DFT results

rhombohedral Ni2GeTe (R3m) by r2SCAN → modulus of rigidity 35 GPa, elastic modulus 90 GPa
trigonal Sc3PtIn2 (P-3m1) by r2SCAN → modulus of rigidity 27 GPa, elastic modulus 73 GPa
tetragonal W5Si6 (I4/mmm) by r2SCAN → modulus of rigidity 185 GPa, elastic modulus 445 GPa
Ti2Fe4AlSiH (Pmmm) by r2SCAN → modulus of rigidity 155 GPa, elastic modulus 377 GPa